Computed values

[PBE0-D3(BJ) on r2SCAN+rVV10 geometries] TiSi2O6 (amorphous), one NO molecule, at one cell's bottleneck, in a ring of 3 Ti, 4 Si and 7 O atoms, centred 2.12 Å from the nearest atom of the undisturbed glass, closest contact O to O 2.47 Å (remark: not checked against measurements; a learned potential made the glass; the search can miss sites where the gas takes an electron or reacts; the top is approximate, as no saddle converged): barrier to permeation (highest point of the easiest path through the glass, relative to the free gas) = 0.92 eV, barrier to diffusion (highest point of the easiest path through the glass, relative to the lowest site) = 1.19 eV
[rev-vdW-DF2 on r2SCAN+rVV10 geometries] GeO2 (amorphous), one He atom (remark: not checked against measurements; a learned potential made the glass): barrier to permeation (highest point of the easiest path through the glass, relative to the free gas, median over 5 cells) = 0.23 eV, barrier to diffusion (highest point of the easiest path through the glass, relative to the lowest site, median over 5 cells) = 0.28 eV